Computed values

the Boltzmann equation for a metal (r2SCAN, scaled by Ziman's formula, with PBEsol's spin-orbit correction) run on As1 Pt6 Sb1 Te2 in R3m, #160, spin-orbit: if heavy finished: phonon-limited resistivity at 77 K by Ziman's formula in r2SCAN, with any correction for spin-orbit coupling = 4.88 μΩ cm
r2SCAN meta-GGA run on VFeCoBe in F-43m finished: density = 7.23 g/cm³, energy above competing phases = 41 meV/atom, cohesive energy = 4.65 eV/atom
r2SCAN meta-GGA run on Ba2WO5 in Pnma finished: density = 7.28 g/cm³, energy above competing phases = -23 meV/atom, cohesive energy = 6.23 eV/atom
r2SCAN meta-GGA run on Ge1 Mg2 N4 Sn1 in Pmn2₁, #31 finished: bulk modulus = 148 GPa
r2SCAN meta-GGA run on Mn1 Nb1 O6 Y1 in Cm, #8 finished: volume = 12.5 Å³/atom
AMSET without the carriers' screening of phonons (r2SCAN's bands fitted to HSE06's, with spin-orbit coupling) run on NiAs-type magnesium polonide finished: mobility of electrons at 900 K by AMSET = 46 cm²/(V s), peak power factor with electrons at 900 K by AMSET = 15.9 μW/(cm K²), Seebeck coefficient with 10¹⁹ electrons per cm³ at 900 K by AMSET = -206 μV/K, peak figure of merit with electrons at 900 K for an assumed lattice = 0.66, mobility of electrons at 900 K by AMSET along the second-best axis = 42 cm²/(V s), rate at which polar phonons scatter electrons in the pure crystal at 900 K = 152.2 per ps
r2SCAN+rVV10 run on Al3 Ca1 F12 N1 O1 in R3m, #160 finished: bulk modulus = 47 GPa
r2SCAN meta-GGA run on (110) B4 Mn1 Nd1 surface in Pbam, #55 finished: surface energy = 2.41 J/m2
DD-r2SCANH with spin-orbit coupling run on Na3BiSe3 in P213 finished: excess of the least direct gap over the band gap by DD-r2SCANH = 0.10 eV
GGA-PBEsol run on RhCuSi in Pnma finished: density = 8.23 g/cm³, energy above competing phases = 110 meV/atom, states at Fermi level = 0.21 per eV per atom
r2SCAN meta-GGA run on lithium metavanadate (LiVO₃) in R3̄, #148 finished: electronic permittivity by r2SCAN = 5.05
r2SCAN meta-GGA run on C2 Mg1 W1 in R3̄m, #166 finished: width of the hyperbolic range of photon energy = 0.00 eV, chroma C* = 12, lightness L* = 74, redness a* = -2, yellowness b* = 12, least plasma energy over polarisations = 3.98 eV